At the PBE level, Bi4Ni3 [C2/m] ((001)-plane biaxial strain: +3%) shows a density of states within about 0.2 eV of the Fermi level of 0.535 states/eV per atom, an energy relative to the unstrained cell of 10.64 meV/atom and a mean in-plane stress, positive in tension of 2.535 GPa.
At the GW (G₀W₀@LDA) level, strontium hafnate (SrHfO3) [Pm-3m] (lattice fixed to that of SrTiO3) shows a calculated band gap of 6.05 eV. In experiments on unstrained SrHfO3 (cubic perovskite, Pm-3m), the band gap is 6.1 eV.
According to LDA, a freestanding sheet of ClScTe has an ionization energy of 7.09 eV.
At the PBEsol level, As2Ga3P [P3m1] (applied [1-100]–[0001] shear of +3.38%) shows a mean distance to the nearest neighbour of 2.393 Å, a shortest distance from Ga to its first shell of neighbours of 2.355 Å and a longest distance from Ga to its first shell of neighbours of 2.450 Å.
At the PBE level, HfNbSi4Ti2 [Pmmm] ((001)-plane biaxial strain: +2%) shows a density of states within about 0.2 eV of the Fermi level of 0.583 states/eV per atom.
According to PBEsol+D3(BJ), BBa3O7P [P63mc] (+1.5% [0001] uniaxial strain) has a calculated smallest direct gap of 3.593 eV.
At the PBE level, Ge2Si2Sn [R3m] ((0001)-plane biaxial strain: -3.6%) shows a lattice constant a of 3.926 Å.
At the LDA level, K2NbO6Ta [Fm-3m] shows a lattice constant a of 7.919 Å, a density of 5.993 g/cm³, a mean distance to the nearest neighbour of 2.143 Å, a shortest distance from Nb to its first shell of neighbours of 1.978 Å and a longest distance from Nb to its first shell of neighbours of 1.978 Å.
At the HSE06 level, BeSeTeZn [P3m1] shows a calculated smallest direct gap of 2.270 eV.
According to HSE06, S4TiZr [P-3m1] ((0001)-plane biaxial strain: +1%) (remark: doubtful: the step to a band edge, which was taken from another method's bands, may not hold here) has a calculated band gap of 0.82 eV.
According to LAK, AuSSbSe [R3m] (pressurized to 4 GPa) has a mean electron effective mass of 0.27 m_e.
At the PET-MAD-S 1.6 (machine-learned potential) level, Cd5S2SeTe2 [R3m] (-1.5% [0001] uniaxial strain) (remark: without LO-TO splitting) shows a highest zone-center phonon frequency of 281 cm-1.